tetragonal ordered In0.5Ga0.5Sb (P-4m2), strained +5.4% in shear between [110] and [001] by DFT-PBEsol -> lowest optical phonon at the zone centre (negative if imaginary) 33.91 cm⁻¹
ScZrAg4Ga2 (P-6m2) by DFT-PBEsol -> elastic constant C33 202.7 GPa, elastic constant C44 32.96 GPa, Poisson's ratio (Hill average) 0.324, longitudinal speed of sound in a polycrystal 4.477 km/s, transverse speed of sound in a polycrystal 2.286 km/s, elastic Debye temperature 289.6 K
tetragonal ordered Rb0.5Li0.5GaS2 (I-4), ε_biax = +1% in the (100) plane by DFT-r2SCAN -> energy relative to the unstrained cell 0.821 meV/atom, mean in-plane stress, positive in tension 0.546 GPa
niobium gallium carbide MAX phase by OFR2 -> calculated band gap 0.0 eV